Computed values

cubic AlRhLi2 (F-43m, no. 216) by PBEsol + Boltzmann transport with electron-phonon scattering (remark: the same calculation in r2SCAN missed its lab check on Hall coefficients for a constant mean free path) => low-field ordinary Hall constant at 295 K (positive if hole-like) 0.361 ×10⁻¹⁰ m³/C, 295 K carrier Hall mobility (phonon scattering only) 5.1 cm² V⁻¹ s⁻¹
transition state for diffusion of B into the Si-terminated C54-TiSi2(111) surface, axes a < b < c, 1.5 B atoms/nm², between its most stable site up to 2.15 Å deep and that 2.15 to 4.3 Å deep by rev-vdW-DF2 (remark: the clean surface is partly reconstructed) => frequency ν of the softer of the two B vibrations perpendicular to the diffusion path, host held fixed 366 cm⁻¹, higher frequency of the two B modes orthogonal to the reaction coordinate in a rigid host 779 cm⁻¹
gas-phase dissociation HfCpBr2⁻ → HfCpBr + Br⁻ by ωB97M-V//ωB97X-D3(BJ) (remark: not checked against measurements; a ground state's spin is unsure; spin-contaminated) => ΔE of dissociation at 0 K 2.03 eV
diamond cubic Si (Fd-3m, no. 227), substitutional B atom adjacent to interstitial Fe, charge 0, spin 3/2, about C3v symmetry, nucleus: Si with 4 Si at 2.36 to 2.39 Å and 1 Fe at 2.81 Å, 2.81 Å from the atom with the most spin, mean of 3 alike by DD-PBE0 on HSE06 geometries => atomic spin population (Voronoi partitioning) -0.008 electrons
amorphous HfO2 surface bearing 6.7 OH groups per nm², reaction O-H* + HfCp(NMe2)3 → O-Hf(C5H5)(NMe2)2* + HNMe2 (HfCp(NMe2)3 = (cyclopentadienyl)tris(dimethylamido)hafnium) at a full inhibitor layer of butanethiol (bound by BuSH + OH* → C4H9S* + H2O; 3.3 per nm²), less one molecule per cell,, 1.19 nm² supercell by ωB97M-V//r2SCAN+rVV10 (remark: not checked against measurements; an unconfirmed saddle; one patch of a glass that a learned potential made) => transition-state level, with the zero of energy at the separated reactants -0.75 eV, Ea from the adsorbed state 0.15 eV, TS energy on the inhibited surface relative to that on the uninhibited surface, each at its best site 1.06 eV
the gas-phase dissociative ionization e⁻ + GeMeCl → GeCl⁺ + CH3 + 2 e⁻ by r2SCAN-D4//ωB97X-D3(BJ) (remark: not checked against measurements) => 0 K thermochemical limit for the reaction 10.00 eV
gas-phase DEA channel Se(OH)2 + e⁻ → Se(OH)⁻ + OH by B2GP-PLYP-D3(BJ)//ωB97X-D3(BJ) (remark: not checked against measurements) => 0 K thermochemical limit for the reaction 1.11 eV
gas-phase reaction Hf(OMe)3(OtBu) → Hf(OH)(OMe)3 + Me2C=CH2 by PBE0-D3(BJ) (remark: not checked against measurements) => ΔH‡ (298 K), one step 247.3 kJ mol⁻¹, entropy change from reactants to transition state at 298 K and 1 bar, one step 5 J/(mol K)
a-InGaO (In:Ga = 2:1), O atom (bonded to 1 In and 2 Ga; 2.71 Å from the defect) at interstitial H (charge -1; as H on metal; nearest metals Ga at 1.8 Å, In at 1.8 Å, In at 2.9 Å, Ga at 3.0 Å and Ga at 3.3 Å) by LAK on r2SCAN geometries (remark: such values missed their lab check; a learned potential made the glass; usually not the lowest form at this charge) => C_Q (e²qQ/h) of ¹⁷O 4.35 MHz
heavily beryllium-doped GaN (P63mc, 2.78% of the gallium replaced, 1.2×10²¹ dopant atoms/cm³), periodically repeated neutral dopants, lattice constants fixed at the undoped r2SCAN values, no SOC by DFT-r2SCAN (remark: not checked against measurements) => rms hole–defect scattering matrix element of the dopant multiplied by supercell volume Ω, for q = 0.61 Å⁻¹ at 0.17 eV from the valence band maximum 24 eV Å³
CHCO* → CHC* + O* on Ru(0001) with 11.8 × 10¹⁴ O atoms/cm² present beforehand, surface cell area 1.02 nm² by rev-vdW-DF2 (remark: not checked against measurements; an adsorbed state may be short-lived) => ΔEr (each adsorbed species calculated separately) 0.74 eV
amorphous InGaZnO4, Ga atom (bonded to 4 O at 1.80 to 1.92 Å), defect-free, quenched sample 2 by DFT-r2SCAN (remark: such values missed their lab check; a learned potential made the glass) => ⁷¹Ga quadrupolar coupling constant C_Q 20.9 MHz, quadrupolar asymmetry parameter ηQ 0.49
non-crystalline In–Ga–Zn oxide with [In]:[Ga]:[Zn] = 3:2:1, Ga atom (bonded to 5 O; to 6 O without the defect; 2.34 Å from the defect) at an O vacancy holding one H (charge -1; as H on metal; the missing O was bonded to 2 In and 2 Ga; nearest metals In at 2.0 Å, In at 2.3 Å, Ga at 2.3 Å, Ga at 2.3 Å and In at 2.9 Å) by DFT-r2SCAN (remark: such values missed their lab check; a learned potential made the glass; it may ionize in a larger cell; metals trap two of the electrons, and in HSE06 such forms are almost never as stable as charge +1) => ⁷¹Ga quadrupolar coupling constant C_Q -8.6 MHz, quadrupolar asymmetry parameter ηQ 0.65
alpha-quartz SiO2 (P3_221, no. 154), C substitutional on Si adjacent to a vacancy on the O sublattice, most stable configuration of each charge state by DFT-HSE06 (remark: the supercell may bias an open shell's anisotropy; depends on the cell's size; not checked against measurements) => strain derivative of the defect formation energy, dE_f/dε, for biaxial tension in the (001) plane, q = -1, EF at the VBM 43 meV/%, strain derivative of the defect formation energy for uniaxial stress along [100] (tensile strain positive), charge state -1, EF at the VBM, minimum over defect orientations -74 meV/%, max ∂E_form/∂ε for [100] uniaxial stress, tension positive, maximum taken over orientations, charge state q = -1, εF = VBM 79 meV/%
In2O3 with an amorphous structure, O atom (bonded to 3 In; to 4 In without the defect; 2.58 Å from the defect) at an O vacancy holding one H (charge +1; as H on metal; the missing O was bonded to 4 In; nearest metals In at 1.8 Å, In at 2.6 Å, In at 2.6 Å, In at 3.6 Å and In at 3.6 Å) by DFT-r2SCAN (remark: such values missed their lab check; a learned potential made the glass; includes a lasting rearrangement of the glass; the sign means little, as η is near 1) => C_Q (e²qQ/h) of ¹⁷O -3.69 MHz, quadrupolar asymmetry parameter ηQ 0.95
non-crystalline In–Ga–Zn oxide with [In]:[Ga]:[Zn] = 2:2:1, O atom (bonded to 3 In and 1 Ga at 1.84 to 2.40 Å), pristine, quenched model 3 by r2SCAN with semicore states (remark: such values missed their lab check; a learned potential made the glass) => C_Q (e²qQ/h) of ¹⁷O 1.01 MHz
C (Fd-3m), K on C's site, charge +1, 2 unpaired electrons, no free-carrier scattering, 1e20 defects/cm³ by HSE06 (partly with r2SCAN force constants) + T-matrix and Boltzmann transport (remark: the same calculation in r2SCAN missed its lab check on dopants that give free carriers; leaves out scattering by the defect's spin or reorientation; from a small supercell, whose images affect the defect strongly; rough, as it relaxed to another structure than r2SCAN's; that move may be an artifact of one k-point) => mean phonon-defect scattering rate at 4 THz (force-constant perturbation only) 1.6 ns⁻¹, mean phonon-defect scattering rate at 6 THz (force-constant perturbation only) 13 ns⁻¹, mean phonon-defect scattering rate at 8 THz (force-constant perturbation only) 130 ns⁻¹, mean phonon-defect scattering rate at 12 THz (force-constant perturbation only) 150 ns⁻¹, mean phonon-defect scattering rate at 16 THz (force-constant perturbation only) 140 ns⁻¹, mean phonon-defect scattering rate at 24 THz (force-constant perturbation only) 130 ns⁻¹
non-crystalline In–Ga–Zn oxide with [In]:[Ga]:[Zn] = 1:3:2, mean spectrum of 8 random O atoms, quenched structure 3, no defects, broadening of 1 eV, energy axis shifted so the ZnO peak matches experiment by LAK with a full core hole on r2SCAN geometries (remark: not checked against measurements; a learned potential made the glass) => oxygen K-edge photoabsorption cross section at peak 1 of 3 0.92 Mb, X-ray absorption cross-section σ at the 2nd of 3 O K-edge peaks 0.70 Mb, O K-edge XANES intensity at the top of peak 3 of 3 (as a cross section) 0.64 Mb
non-crystalline In–Ga–Zn oxide with [In]:[Ga]:[Zn] = 1:1:4, Zn atom (bonded to 4 O; 3.37 Å from the defect) at an O vacancy holding one H (charge +1; as H on metal; the missing O was bonded to 1 Ga and 3 Zn; nearest metals Ga at 1.7 Å, Zn at 1.9 Å, Zn at 2.5 Å, Zn at 2.6 Å and Zn at 3.2 Å) by DFT-r2SCAN (remark: not checked against measurements; a learned potential made the glass; includes a lasting rearrangement of the glass; without the cell's charged background, about 0.2 eV higher per unit of positive charge; with the core hole its sign may differ) => initial-state chemical shift of the Zn 1s binding energy from its mean in the defect-free film -0.35 eV, ΔEB(Zn 1s, initial state) with respect to the same site in the defect-free cell -0.22 eV
gas-phase dissociation SiEt3⁻ → SiEt2 + C2H5⁻ by ωB97M-V//ωB97X-D3(BJ) (remark: not checked against measurements) => ΔE of dissociation at 0 K 3.70 eV
β-Si3N4(0001) surface with 6.0 Cl atoms and 6.0 NH groups per nm², etch step (*N)2(*NH)SiCl + H2O(g) → (*N)2(*NH)Si(OH) + HCl(g) (H2O replacing Cl), 1.50 nm² surface cell by r2SCAN+rVV10 => dipole change Δμ per cell along the outward surface normal (TS minus starting surface) 0.05 e Å, outward surface dipole change per cell from before to after the step, with any gas-phase product removed 0.03 e Å
an O vacancy near the interface of amorphous Al2O3 on β-Ga2O3(-201), 2.6 Å into the amorphous Al2O3 from interface 2, at a site bonded to 3 Al by DFT-HSE06 (remark: one site in one model) => spin-only total magnetic moment of the supercell, charge state 0 0.00 μ_B, closest Al–Al distance across the vacancy at charge 0 2.68 Å
NH3 overlayer on Rh(211), surface cell area 1.07 nm² by optB88-vdW//rev-vdW-DF2 => average E_ads at 0.9 adsorbates/nm², negative for exothermic adsorption -1.20 eV, average E_ads at 3.7 adsorbates/nm², negative for exothermic adsorption -1.02 eV, average E_ads at 5.6 adsorbates/nm², negative for exothermic adsorption -0.85 eV, average E_ads at 7.5 adsorbates/nm², negative for exothermic adsorption -0.71 eV
imidazole adsorbed on bare TiN(100), 0.86 intact molecules per nm² by r2SCAN+rVV10 => substrate deformation energy E_def,sub 0.09 eV, adsorbate distortion energy 0.03 eV, interaction energy of adsorbate and substrate frozen in their adsorbed geometries -1.26 eV, E_ads,nl (nonlocal dispersion part of the adsorption energy) -0.31 eV
AlBr2I adsorbed on the Al-terminated Al3Ti(110) surface by detailed balance with unit sticking on optB88-vdW//rev-vdW-DF2 (remark: the same calculation in rev-vdW-DF2 missed its lab check on binding energies) => desorption rate constant at 200 °C, log10(k/s⁻¹) -5.9, desorption rate constant at 300 °C, log10(k/s⁻¹) -1.9, desorption rate constant at 400 °C, log10(k/s⁻¹) 0.9
Rh on Pd's site in amorphous Pd80Si20, mean over sites by RPBE on r2SCAN geometries (remark: not checked against measurements; a learned potential made the glass; some hops don't start from their lowest state; some hops differ from the host atom's; only 2 sites gave a value; sites were chosen for an easy hop of the host's atom) => E_bind to an adjacent Pd vacancy (> 0 for attraction) -0.10 eV
sapphire (Al2O3), Ru interstitial migration, path: the lowest for long-range travel within one plane, charge +1 by DFT-r2SCAN (remark: a rival form or path lies close; the supercell may bias an open shell's anisotropy; not checked against measurements) => lowest principal value of the migration dipole tensor, P_saddle − ⟨P_ground⟩ with the ground state averaged over its orientations (positive when it dilates the lattice) -2.3 eV, intermediate principal value of the saddle-point elastic dipole tensor relative to the orientation-averaged ground state (positive = expansive) 6.6 eV, max. principal value of the migration dipole tensor, transition state minus orientational average of the ground state (> 0 for expansion) 14.7 eV
Pt at the Cu(111)/β-Si3N4(0001) coincidence interface, substituting on the most open Cu site, one solute atom per 0.50 nm², matched at 9:1 surface cells, rotated by 0°, Si3N4 strained by -0.3% and -0.3% by DFT-r2SCAN (remark: not checked against measurements; an idealized interface, with no sites tried inside the Si3N4) => solute segregation energy, referenced to a substitutional site in bulk Cu (negative values favour segregation) 0.07 eV
amorphous-phase Al2SiO5, reaction Si-O + HF → Si-F + H-O of one molecule with one Si-O bond, lowest value found among bonds of this type by r2SCAN+rVV10 (remark: barely checked against measurements; a learned potential made the glass; probably about 0.2 eV too low, to judge by coupled cluster on molecules; the search is unsure in glasses with a metal; the molecule may have easier ways to react; the attacked bond doesn't fully break) => barrier height ΔE‡ relative to the infinitely separated molecule and glass -0.28 eV
Cu (111), bare, reaction HfCp(NMe2)3 → C11H22HfN3* + H* (by C-H scission; HfCp(NMe2)3 = (cyclopentadienyl)tris(dimethylamido)hafnium) at a full inhibitor layer of butyl(dimethylamino)dimethylsilane (bound by SiMe2(nBu)(NMe2) → SiC8H20N* + ½ H2; 1.3 per nm²), 1.48 nm² supercell by r2SCAN+rVV10 => interatomic distance between the reacting carbon and hydrogen atoms at the transition state 2.10 Å, interatomic distance between the reacting hydrogen and copper atoms at the transition state 3.09 Å, interatomic distance between the reacting carbon and copper atoms at the transition state 3.54 Å
reaction Ru(acac)2(CO)2(g) + 6 Al(CH3CH(CH2)CH3)3(g) → RuAl6(s) + 2 CH3CCC(CH3)O(g) + 7 CH3CH(CH3)CH3(g) + 11 CH3C(CH2)CH3(g) + 2 CO(g) + H2(g) + 2 H2O(g), acac: acetylacetonate by ωB97M(2) with measured sublimation enthalpies and rev-vdW-DF2's formation energy of the solid (remark: the same calculation in ωB97M-V missed its lab check) => reaction enthalpy ΔH at T = 298 K 6.17 eV
W (110), bare, 1,3-dimethylimidazol-2-ylidene adsorbed, 1.13 nm² supercell by transition-state theory on rev-vdW-DF2//r2SCAN+rVV10 (remark: this method missed its lab check on desorption) => molecular desorption activation energy from the local Arrhenius slope at 250 °C 3.60 eV, common logarithm of k_des in s⁻¹ for the molecularly adsorbed species leaving intact at 150 °C -23.5, common logarithm of k_des in s⁻¹ for the molecularly adsorbed species leaving intact at 250 °C -15.3, common logarithm of k_des in s⁻¹ for the molecularly adsorbed species leaving intact at 350 °C -9.8, common logarithm of k_des in s⁻¹ for the molecularly adsorbed species leaving intact at 450 °C -5.8